Computed values

compound & space group & functional & remark & result \\
\hline
rhombohedral Ba3Ir2O9 & R-3c & HSE06 & - & theoretical direct band gap 2.32 eV \\
cubic Re2FeNi12Ir8B6(111) surface & Fm-3m & PET-MAD, on structures that it relaxed and DFT didn't & on the Ir side of (111), O next to Fe, H to Fe and Ni & activation energy for H2O* dissociation (ML potential energies and geometries) 0.72 eV; H2O dissociation TS energy from a machine-learning potential on structures it optimized -0.03 eV \\
monoclinic KPbBiTeO6 & P21 & an optimally tuned hybrid with spin-orbit coupling & - & theoretical E_g 2.95 eV \\
monoclinic Hg2CdZnS4(001) surface & Cm & r2SCAN & may be polar & surface energy σ 0.52 J/m² \\